Relaxed structures from a DFT study of interstitial B at the Si core of the Frank partial of vacancy type in SiC (P63mc)

They can include metastable forms and reference structures, such as a clean host or a free molecule. Learned potentials proposed many of the starting structures, and made any amorphous part.

The defect in the dipole's cell (BC360Si360, net moment 1 μB), relaxed in r2SCAN:
721
Lattice="15.9459 -19.0004 0.0069 16.0182 19.0004 0.1043 0 0 12.3107" pbc="T T T"
C 15.935 -9.067 0.032
C 14.193 -6.48 0.045
C 19.475 -6.555 0.059
Si 15.979 -5.928 0.057
Si 21.229 -5.879 0.065
C 16.025 -4.058 0.083
C 21.236 -4.02 0.078
C 10.706 -3.702 0.059
Si 17.787 -3.44 0.082
Si 22.973 -3.357 0.092
Si 12.545 -3.333 0.087
C 17.861 -1.567 0.1
C 23.07 -1.508 0.13
Si 16.124 -0.937 0.119
Si 21.324 -0.932 0.119
C 16.124 0.927 0.13
Si 19.568 1.547 0.131
C 8.985 2.863 0.113
C 24.697 3.17 0.11
C 14.292 3.407 0.136
C 19.499 3.416 0.109
Si 26.536 3.499 0.116
Si 10.729 3.743 0.141
Si 21.26 3.972 0.097
Si 16.03 4.052 0.118
C 26.596 5.37 0.115
C 10.685 5.601 0.106
Si 7.116 5.744 0.064
C 16.01 5.924 0.101
Si 12.454 6.37 0.105
Si 17.77 6.564 0.092
C 7.125 7.651 0.063
C 12.466 8.246 0.09
Si 10.658 8.676 0.084
Si 15.993 9.067 0.083
C 10.662 10.557 0.069
C 12.685 -1.509 0.16
Si 10.975 -0.869 0.216
C 21.333 0.912 0.152
Si 14.386 1.549 0.168
C 11.037 0.919 0.273
Si 9.218 1.024 0.387
Si 6.356 0.23 1.226
C 7.997 -3.315 1.407
Si 4.461 -2.308 1.429
C 4.498 -0.359 1.358
C 16.782 -16.758 1.489
C 18.617 -14.203 1.527
C 13.231 -14.03 1.516
Si 15.031 -13.485 1.525
Si 20.405 -13.521 1.55
C 15.042 -11.565 1.547
C 9.722 -11.059 1.538
Si 13.288 -10.807 1.546
C 7.942 -8.375 1.509
Si 11.514 -8.134 1.544
C 6.165 -5.672 1.481
Si 7.969 -5.22 1.466
C 2.636 -2.909 1.463
Si 0.806 0.316 1.461
Si 27.222 0.48 1.52
C 6.348 2.284 1.481
Si 2.664 2.875 1.48
C 20.4 -11.591 1.574
Si 18.607 -10.999 1.563
C 18.596 -9.1 1.578
C 13.266 -8.917 1.559
C 23.924 -8.752 1.602
Si 16.828 -8.456 1.575
Si 22.117 -8.313 1.593
C 16.839 -6.568 1.594
C 22.116 -6.447 1.603
C 11.518 -6.255 1.556
Si 18.605 -5.942 1.6
Si 13.337 -5.826 1.585
Si 23.868 -5.729 1.612
C 18.635 -4.07 1.618
C 13.393 -3.978 1.622
C 23.845 -3.917 1.619
Si 15.176 -3.417 1.626
Si 20.382 -3.417 1.619
Si 9.815 -3.008 1.601
Si 25.49 -2.981 1.608
C 29.142 -3.002 1.628
C 20.452 -1.555 1.642
Si 24.194 -1.122 1.597
Si 18.705 -0.944 1.645
C 30.922 -0.324 1.602
C 25.292 0.404 1.562
C 18.678 0.922 1.646
C 27.364 2.536 1.583
Si 29.184 3.025 1.6
Si 8.035 3.306 1.627
Si 23.868 3.83 1.634
Si 18.636 4.053 1.642
C 8.027 5.215 1.614
C 23.925 5.674 1.629
C 13.369 5.836 1.646
C 18.639 5.927 1.632
Si 9.774 6.093 1.638
Si 25.742 6.057 1.644
Si 15.123 6.53 1.638
Si 20.414 6.504 1.623
C 9.796 7.976 1.624
Si 7.981 8.37 1.604
C 15.122 8.414 1.625
C 20.418 8.387 1.616
Si 23.987 8.739 1.624
Si 13.327 8.932 1.626
Si 18.655 9.071 1.617
C 13.319 10.829 1.614
C 18.644 10.969 1.607
Si 11.51 11.292 1.606
Si 22.201 11.419 1.605
Si 16.861 11.62 1.609
C 11.496 13.211 1.599
C 16.849 13.541 1.599
Si 13.234 14.049 1.613
Si 18.643 14.166 1.588
Si 14.989 16.727 1.594
C 15.268 -1.553 1.659
Si 13.542 -0.914 1.694
C 13.561 0.926 1.718
Si 16.944 1.56 1.665
C 11.675 3.32 1.689
C 16.89 3.436 1.657
C 22.087 3.361 1.654
Si 13.405 3.986 1.672
C 9.946 -1.177 1.786
Si 11.823 1.506 1.784
Si 22.171 1.512 1.771
C 8.762 -0.069 2.037
C 7.283 -0.561 2.609
Si 7.181 -2.509 2.902
Si 3.571 0.302 2.933
C 14.034 -16.696 3.036
Si 15.869 -16.102 3.035
Si 8.847 -7.84 3.047
C 8.832 -5.943 3.022
Si 5.315 -4.948 3.014
C 5.349 -3.005 2.976
C 1.728 -0.332 2.983
Si 24.428 1.272 3.004
C 3.585 2.234 3.01
Si 5.403 2.906 3.029
C 15.91 -14.175 3.06
Si 17.71 -13.559 3.07
Si 12.376 -13.293 3.061
C 17.715 -11.64 3.096
C 12.38 -11.376 3.077
Si 15.941 -10.969 3.091
Si 21.263 -10.89 3.121
Si 10.634 -10.551 3.076
C 15.934 -9.073 3.108
C 21.25 -9.002 3.127
C 10.602 -8.662 3.079
Si 14.178 -8.36 3.103
Si 19.471 -8.44 3.122
Si 24.799 -8.051 3.146
C 19.477 -6.552 3.137
C 14.193 -6.483 3.122
C 24.802 -6.183 3.149
Si 15.978 -5.929 3.135
Si 21.233 -5.875 3.142
Si 10.66 -5.564 3.094
Si 26.52 -5.274 3.148
C 10.706 -3.701 3.136
Si 22.983 -3.329 3.15
C 26.487 -3.343 3.148
Si 28.162 -2.359 3.139
C 28.048 -0.28 3.119
Si 29.959 0.348 3.131
C 24.692 3.094 3.146
Si 26.536 3.322 3.148
C 5.381 4.868 3.081
Si 7.116 5.743 3.141
C 7.125 7.65 3.141
C 10.664 10.555 3.146
C 21.304 10.847 3.145
C 15.978 10.967 3.15
Si 19.539 11.582 3.143
C 14.158 13.465 3.148
C 19.533 13.501 3.128
Si 15.936 14.17 3.137
C 15.916 16.101 3.129
Si 17.736 16.742 3.106
C 16.022 -4.059 3.161
C 21.244 -4.009 3.153
Si 17.783 -3.442 3.16
Si 12.545 -3.332 3.165
C 17.851 -1.569 3.181
C 12.685 -1.507 3.237
C 23.128 -1.429 3.151
Si 16.115 -0.936 3.198
Si 21.325 -0.934 3.175
C 16.106 0.929 3.208
C 21.184 0.898 3.204
Si 14.375 1.549 3.246
Si 19.472 1.55 3.197
C 8.985 2.863 3.191
C 14.286 3.408 3.214
C 19.476 3.421 3.187
Si 10.73 3.743 3.218
Si 21.232 3.998 3.172
Si 16.023 4.054 3.195
C 26.594 5.254 3.161
C 10.686 5.6 3.184
C 16.007 5.925 3.178
C 21.268 5.854 3.169
Si 23.068 6.336 3.166
Si 12.455 6.368 3.183
Si 17.766 6.567 3.169
C 12.467 8.244 3.167
C 23.071 8.211 3.162
C 17.768 8.457 3.158
Si 10.659 8.674 3.161
Si 21.318 8.957 3.156
Si 15.991 9.068 3.161
Si 14.179 11.533 3.153
Si 10.975 -0.868 3.293
C 11.039 0.92 3.35
Si 9.22 1.024 3.465
Si 6.356 0.23 4.302
C 4.497 -0.36 4.433
Si 7.97 -5.22 4.543
C 7.998 -3.315 4.485
C 2.636 -2.909 4.537
Si 4.462 -2.308 4.505
Si 0.79 0.317 4.53
C 16.779 -16.758 4.567
C 18.615 -14.204 4.604
C 13.225 -14.04 4.598
Si 15.026 -13.491 4.603
Si 20.404 -13.522 4.627
C 15.038 -11.571 4.625
C 9.724 -11.094 4.606
Si 18.606 -11 4.64
Si 13.283 -10.818 4.621
C 13.265 -8.924 4.634
C 7.945 -8.379 4.585
Si 11.516 -8.133 4.619
C 11.519 -6.254 4.633
C 6.166 -5.674 4.559
C 6.348 2.283 4.558
Si 2.661 2.874 4.558
C 20.399 -11.593 4.651
C 18.596 -9.1 4.655
C 23.923 -8.756 4.681
Si 16.828 -8.458 4.651
Si 22.117 -8.312 4.671
C 16.839 -6.569 4.671
C 22.116 -6.444 4.68
Si 18.605 -5.943 4.678
Si 13.337 -5.825 4.662
Si 23.865 -5.718 4.684
C 18.635 -4.07 4.696
C 13.392 -3.977 4.7
C 23.838 -3.897 4.688
Si 15.175 -3.416 4.704
Si 20.384 -3.418 4.694
Si 9.815 -3.007 4.679
Si 25.486 -2.968 4.687
C 29.113 -2.949 4.679
C 15.264 -1.552 4.739
C 20.462 -1.56 4.706
Si 24.182 -1.102 4.692
Si 18.704 -0.944 4.718
C 30.891 -0.316 4.663
C 25.112 0.511 4.686
Si 27.13 0.542 4.682
C 18.638 0.922 4.729
Si 21.98 1.529 4.726
Si 16.919 1.56 4.748
C 27.35 2.518 4.69
Si 29.179 3.02 4.687
Si 8.035 3.306 4.705
C 16.88 3.437 4.736
C 22.074 3.355 4.712
Si 23.879 3.77 4.7
Si 18.624 4.058 4.722
C 8.027 5.215 4.692
C 23.924 5.63 4.699
C 13.369 5.836 4.725
C 18.633 5.93 4.711
Si 25.747 6.002 4.703
Si 9.775 6.093 4.716
Si 15.123 6.53 4.717
Si 20.405 6.512 4.704
C 9.796 7.976 4.702
Si 7.981 8.367 4.682
C 15.123 8.414 4.703
C 20.413 8.391 4.695
Si 23.99 8.732 4.697
Si 13.327 8.929 4.703
Si 18.652 9.073 4.696
C 13.319 10.825 4.689
C 18.643 10.97 4.685
Si 11.511 11.289 4.685
Si 22.202 11.417 4.683
Si 16.861 11.621 4.685
C 11.498 13.206 4.68
C 16.85 13.541 4.673
Si 13.223 14.069 4.678
Si 18.644 14.166 4.663
Si 14.975 16.742 4.662
Si 13.54 -0.913 4.774
C 13.56 0.927 4.801
C 11.674 3.32 4.768
Si 13.405 3.986 4.752
C 9.947 -1.176 4.864
Si 11.822 1.506 4.864
C 8.763 -0.068 5.114
C 7.283 -0.56 5.686
Si 7.181 -2.509 5.979
Si 3.571 0.302 6.005
C 14.034 -16.696 6.12
Si 15.869 -16.102 6.114
C 15.91 -14.175 6.138
Si 17.71 -13.559 6.146
Si 12.376 -13.294 6.142
Si 10.634 -10.551 6.141
C 10.602 -8.662 6.149
Si 8.847 -7.84 6.122
C 8.832 -5.943 6.099
Si 5.315 -4.948 6.09
C 5.349 -3.005 6.052
C 1.728 -0.332 6.05
C 3.585 2.234 6.086
Si 5.403 2.906 6.107
C 17.715 -11.64 6.172
C 12.379 -11.376 6.157
Si 15.941 -10.969 6.167
Si 21.263 -10.89 6.198
C 15.934 -9.073 6.183
C 21.25 -9.002 6.204
Si 14.178 -8.359 6.176
Si 19.471 -8.44 6.199
Si 24.799 -8.05 6.22
C 19.477 -6.552 6.215
C 14.193 -6.483 6.197
C 24.802 -6.183 6.219
Si 15.978 -5.929 6.211
Si 21.233 -5.875 6.22
Si 10.66 -5.564 6.17
Si 26.52 -5.273 6.225
C 16.022 -4.059 6.238
C 21.244 -4.009 6.231
C 10.706 -3.701 6.214
Si 17.783 -3.442 6.238
Si 12.545 -3.332 6.243
Si 22.982 -3.327 6.228
C 26.486 -3.343 6.224
Si 28.161 -2.359 6.221
C 23.127 -1.427 6.235
Si 21.323 -0.934 6.239
C 28.046 -0.28 6.236
Si 29.958 0.348 6.207
C 21.172 0.897 6.238
Si 26.535 3.321 6.24
C 5.381 4.868 6.158
C 26.594 5.254 6.241
Si 7.116 5.743 6.219
C 21.267 5.855 6.239
Si 23.067 6.336 6.233
C 7.125 7.65 6.219
C 12.467 8.244 6.245
C 23.071 8.211 6.232
C 17.768 8.457 6.238
Si 10.659 8.674 6.239
Si 21.317 8.957 6.232
Si 15.991 9.067 6.239
C 10.664 10.555 6.225
C 21.303 10.847 6.223
C 15.978 10.967 6.226
Si 14.179 11.533 6.222
Si 19.539 11.582 6.221
C 14.158 13.464 6.208
C 19.533 13.501 6.204
Si 15.936 14.17 6.207
C 15.916 16.1 6.192
Si 17.736 16.741 6.177
C 17.85 -1.569 6.256
C 12.686 -1.507 6.317
Si 16.115 -0.936 6.277
C 16.106 0.929 6.3
Si 14.375 1.549 6.331
Si 19.466 1.55 6.261
C 8.985 2.863 6.269
C 24.691 3.094 6.25
C 14.286 3.408 6.295
C 19.474 3.421 6.257
Si 10.73 3.743 6.297
Si 21.23 3.999 6.252
Si 16.023 4.054 6.277
C 10.686 5.6 6.263
C 16.007 5.925 6.259
Si 12.455 6.368 6.262
Si 17.766 6.567 6.251
Si 10.975 -0.868 6.373
C 11.04 0.92 6.431
Si 24.419 1.272 6.371
Si 9.22 1.024 6.544
Si 6.356 0.23 7.379
C 4.497 -0.359 7.508
C 16.782 -16.759 7.644
C 6.165 -5.672 7.636
Si 7.969 -5.22 7.62
C 7.997 -3.315 7.562
C 2.635 -2.909 7.611
Si 4.461 -2.308 7.581
Si 0.806 0.316 7.6
C 6.348 2.284 7.635
Si 2.664 2.875 7.635
C 18.617 -14.203 7.68
C 13.231 -14.03 7.681
Si 15.031 -13.486 7.682
Si 20.405 -13.521 7.704
C 15.042 -11.565 7.703
C 20.4 -11.591 7.729
C 9.722 -11.058 7.674
Si 18.607 -10.999 7.716
Si 13.288 -10.807 7.695
C 18.596 -9.1 7.732
C 13.266 -8.917 7.708
Si 16.828 -8.456 7.727
C 7.942 -8.375 7.661
Si 22.117 -8.313 7.748
Si 11.514 -8.134 7.694
C 16.839 -6.568 7.747
C 11.518 -6.255 7.709
Si 13.337 -5.826 7.738
C 29.141 -3.003 7.729
C 30.921 -0.325 7.723
Si 22.166 1.512 7.663
C 16.849 13.541 7.747
Si 13.234 14.049 7.742
Si 18.643 14.166 7.739
Si 14.989 16.726 7.729
C 23.924 -8.752 7.759
C 22.116 -6.447 7.757
Si 18.605 -5.943 7.755
Si 23.868 -5.728 7.756
C 18.634 -4.07 7.773
C 13.393 -3.978 7.777
C 23.844 -3.916 7.757
Si 15.176 -3.417 7.783
Si 20.382 -3.417 7.769
Si 9.815 -3.007 7.756
Si 25.489 -2.979 7.766
C 15.268 -1.553 7.819
C 20.45 -1.557 7.771
Si 24.192 -1.119 7.788
Si 18.704 -0.944 7.791
C 25.289 0.407 7.815
Si 27.22 0.48 7.844
C 18.672 0.922 7.815
Si 16.941 1.56 7.833
C 27.363 2.535 7.798
Si 29.184 3.025 7.775
Si 8.035 3.306 7.783
C 11.675 3.32 7.847
C 16.889 3.436 7.816
C 22.085 3.361 7.768
Si 23.867 3.829 7.766
Si 13.406 3.986 7.832
Si 18.635 4.054 7.802
C 8.027 5.215 7.77
C 23.924 5.674 7.769
C 13.369 5.836 7.804
C 18.639 5.927 7.79
Si 9.774 6.093 7.794
Si 25.742 6.058 7.761
Si 15.123 6.53 7.797
Si 20.413 6.504 7.785
C 9.796 7.976 7.78
Si 7.981 8.37 7.76
C 15.122 8.414 7.781
C 20.417 8.387 7.774
Si 23.987 8.74 7.771
Si 13.327 8.932 7.781
Si 18.655 9.071 7.774
C 13.319 10.829 7.765
C 18.644 10.969 7.762
Si 11.509 11.292 7.764
Si 22.201 11.419 7.76
Si 16.861 11.62 7.761
C 11.496 13.211 7.76
C 9.946 -1.177 7.941
Si 13.543 -0.914 7.854
C 13.562 0.926 7.885
Si 11.823 1.506 7.945
C 8.761 -0.069 8.192
C 7.282 -0.561 8.764
C 5.347 -3.004 9.13
Si 7.18 -2.509 9.057
C 1.736 -0.332 9.127
Si 3.575 0.302 9.082
C 14.035 -16.71 9.204
Si 15.874 -16.104 9.194
C 15.915 -14.172 9.216
Si 17.714 -13.558 9.223
Si 12.394 -13.25 9.216
C 17.718 -11.638 9.249
C 12.392 -11.346 9.235
Si 15.947 -10.96 9.243
Si 10.635 -10.544 9.221
C 10.601 -8.657 9.229
Si 8.845 -7.838 9.2
C 8.831 -5.942 9.177
Si 10.659 -5.564 9.248
Si 5.313 -4.947 9.168
C 3.588 2.235 9.163
Si 5.404 2.906 9.184
C 5.382 4.869 9.236
Si 21.263 -10.887 9.277
C 15.935 -9.067 9.26
C 21.251 -8.998 9.284
Si 14.178 -8.355 9.253
Si 19.47 -8.44 9.277
Si 24.799 -8.043 9.302
C 19.475 -6.555 9.293
C 14.193 -6.48 9.275
C 24.802 -6.17 9.302
Si 15.979 -5.928 9.289
Si 21.229 -5.879 9.297
Si 26.52 -5.261 9.309
C 16.025 -4.059 9.316
C 21.236 -4.02 9.306
C 10.706 -3.702 9.292
Si 17.787 -3.441 9.317
Si 22.973 -3.356 9.286
Si 12.545 -3.333 9.321
C 26.498 -3.318 9.31
Si 28.241 -2.437 9.279
C 17.861 -1.567 9.338
C 23.069 -1.506 9.258
Si 21.322 -0.932 9.292
C 28.238 -0.485 9.338
Si 30.043 0.304 9.289
C 21.325 0.913 9.281
Si 19.563 1.548 9.322
C 8.985 2.863 9.347
C 24.697 3.173 9.287
C 19.498 3.417 9.335
Si 26.535 3.5 9.272
Si 21.259 3.973 9.326
C 26.596 5.371 9.287
C 10.685 5.601 9.34
Si 7.116 5.744 9.296
C 21.28 5.84 9.322
C 16.009 5.924 9.337
Si 23.072 6.343 9.314
Si 12.454 6.37 9.339
Si 17.77 6.564 9.329
C 7.125 7.651 9.296
C 12.466 8.246 9.323
C 23.074 8.217 9.313
C 17.77 8.455 9.316
Si 10.658 8.676 9.317
Si 21.32 8.958 9.311
Si 15.993 9.067 9.317
C 10.662 10.557 9.303
C 21.303 10.848 9.301
C 15.98 10.966 9.304
Si 14.181 11.531 9.301
Si 19.539 11.582 9.298
C 14.161 13.46 9.287
C 19.531 13.502 9.282
Si 15.938 14.166 9.285
C 15.922 16.096 9.27
Si 17.74 16.741 9.254
C 12.685 -1.509 9.395
Si 16.123 -0.938 9.357
C 16.124 0.927 9.38
Si 24.884 1.338 9.391
Si 14.386 1.549 9.411
C 14.292 3.407 9.373
Si 10.729 3.743 9.375
Si 16.03 4.052 9.356
Si 10.975 -0.869 9.45
C 11.038 0.919 9.508
Si 9.218 1.024 9.621
Si 6.356 0.23 10.458
C 7.996 -3.315 10.64
C 4.496 -0.359 10.589
C 16.79 -16.76 10.722
C 7.942 -8.372 10.74
C 6.164 -5.671 10.714
Si 7.969 -5.219 10.698
C 2.634 -2.908 10.692
Si 4.461 -2.308 10.66
Si 0.826 0.313 10.685
C 6.348 2.284 10.713
Si 2.667 2.876 10.713
C 18.618 -14.202 10.759
C 13.264 -13.975 10.754
Si 15.05 -13.457 10.759
Si 20.406 -13.52 10.782
C 20.4 -11.591 10.807
C 15.055 -11.546 10.781
C 9.724 -11.057 10.761
Si 18.606 -10.999 10.795
Si 13.296 -10.796 10.776
C 18.595 -9.1 10.81
C 13.268 -8.909 10.789
C 23.925 -8.751 10.836
Si 16.828 -8.455 10.806
Si 22.121 -8.304 10.826
Si 11.514 -8.132 10.775
C 16.84 -6.566 10.826
C 22.125 -6.43 10.835
C 11.518 -6.253 10.788
Si 18.606 -5.941 10.833
Si 13.337 -5.826 10.817
Si 23.88 -5.691 10.839
C 23.861 -3.852 10.843
Si 20.391 -3.411 10.85
Si 9.814 -3.008 10.834
C 29.16 -3.02 10.834
Si 25.503 -2.866 10.842
Si 23.918 -1.065 10.849
C 30.967 -0.335 10.817
B 27.837 -0.146 10.831
Si 26.629 1.286 10.842
C 27.37 2.952 10.847
Si 29.211 3.095 10.843
C 8.026 5.216 10.847
Si 7.98 8.371 10.837
C 13.321 10.829 10.845
C 18.645 10.968 10.84
Si 11.511 11.291 10.84
Si 22.2 11.42 10.838
Si 16.861 11.62 10.841
C 11.502 13.206 10.835
C 16.848 13.541 10.829
Si 13.243 14.04 10.833
Si 18.642 14.166 10.819
Si 15.006 16.716 10.817
C 18.64 -4.067 10.851
C 13.393 -3.978 10.855
Si 15.177 -3.417 10.86
C 15.268 -1.554 10.895
C 20.479 -1.543 10.862
Si 13.543 -0.915 10.929
Si 18.725 -0.941 10.873
C 23.849 0.753 10.851
C 18.733 0.926 10.886
Si 22.143 1.458 10.867
Si 16.976 1.559 10.905
Si 8.035 3.306 10.86
C 11.676 3.32 10.923
C 22.108 3.32 10.865
C 16.9 3.434 10.892
Si 23.88 3.816 10.856
Si 13.406 3.987 10.908
Si 18.647 4.047 10.878
C 23.929 5.665 10.855
C 13.369 5.837 10.881
C 18.644 5.923 10.866
Si 9.774 6.094 10.872
Si 25.745 6.061 10.858
Si 15.123 6.53 10.873
Si 20.418 6.5 10.859
C 9.795 7.977 10.857
C 15.123 8.414 10.858
C 20.419 8.385 10.851
Si 23.988 8.743 10.853
Si 13.328 8.932 10.859
Si 18.657 9.07 10.851
C 9.945 -1.177 11.019
C 13.562 0.925 10.957
Si 11.823 1.506 11.02
C 8.76 -0.069 11.27
C 7.281 -0.561 11.842
Si 7.18 -2.509 12.135
Si 5.313 -4.947 12.246
C 5.347 -3.004 12.208
C 1.737 -0.332 12.217
Si 3.575 0.302 12.166
C 3.588 2.235 12.243
C 14.034 -16.709 12.262
Si 15.874 -16.103 12.265
C 15.915 -14.172 12.292
Si 17.714 -13.558 12.304
Si 12.394 -13.25 12.298
C 17.718 -11.638 12.329
C 12.392 -11.346 12.311
Si 15.947 -10.96 12.326
Si 10.635 -10.544 12.307
C 10.601 -8.658 12.31
Si 14.178 -8.355 12.336
Si 8.845 -7.838 12.28
C 8.831 -5.942 12.255
Si 10.659 -5.564 12.327
C 28.238 -0.486 12.323
Si 24.893 1.337 12.3
Si 5.404 2.906 12.263
C 5.382 4.869 12.314
Si 17.741 16.741 12.34
Si 21.263 -10.887 12.353
C 21.251 -8.998 12.358
Si 19.47 -8.44 12.354
Si 24.799 -8.043 12.375
C 24.802 -6.171 12.376
Si 26.521 -5.262 12.373
C 26.499 -3.318 12.372
Si 28.241 -2.437 12.39
Si 30.043 0.305 12.356
C 21.28 5.84 12.398
Si 23.072 6.343 12.396
C 23.074 8.217 12.392
C 17.77 8.455 12.392
Si 21.32 8.958 12.388
C 21.303 10.848 12.378
C 15.98 10.966 12.383
Si 14.181 11.531 12.384
Si 19.539 11.582 12.376
C 14.161 13.46 12.38
C 19.531 13.502 12.361
Si 15.938 14.166 12.37
C 15.922 16.096 12.362
